{"compound": "Na2IrF6", "space_group": "P-31m", "system": "at 15 GPa", "method": "r2SCAN+rVV10", "magnetic moment [μ_B/atom]": 0.1}
{"compound": "tetragonal Al2MnMoPt4", "space_group": "P4mm, tetragonal", "method": "hybrid DFT (HSE06)", "magnetic moment [μ_B/atom]": 0.0}